DFT results

1. Li (metallic lithium) [Fm-3m], (001) surface plane, 10.8 Å thin film: DFT (PBEsol) N(E) within ~0.2 eV of E_F 0.500 states/eV per atom
2. Ga2InAsSb2 [I-4m2], (100) surface, 5.5 Å film: PBE+D3 N(E) within ~0.2 eV of E_F 0.360 states/eV per atom